Formula, System, Method, Remark, Transition-state Bader charge of the reacting O atom [e], Transition-state Bader charge of the reacting Mo atom [e], Transition-state Bader charge of the reacting C atom [e]
a-SiO₂ with an OH site density of 4.1 sites/nm², "reaction Mo(CO)6 → Mo(CO)5* + CO at a full inhibitor layer of 2,2,6,6-tetramethyl-3,5-heptanedione (enol) (bound by Hthd + OH* → C11H19O2* + H2O; 1.4 per nm²), 1.45 nm² cell", r²SCAN+rVV10, an unconfirmed saddle; one patch of a glass that a learned potential made; the reference layer relaxed to a lower form; the slab has a lower form, -1.47, 1.43, 1.19